Computed values

freestanding HfO2 membrane with (111) faces and 5 cation layers, derived from the centrosymmetric Pbcn polymorph, indexed with a = 4.9 Å, b = 5.7 Å, c = 5.2 Å, clean slab biaxially strained by +1.5%
functional: r²SCAN+rVV10
remark: not checked against measurements; it may have no barrier to the lower form; only metastable
surface stress along the cell's 7.25 Å edge (positive if tensile): 1.09 N/m
surface stress perpendicular to the cell's 7.25 Å edge (positive if tensile): 1.10 N/m
magnitude of the shear surface stress along the cell's 7.25 Å edge: 0.61 N/m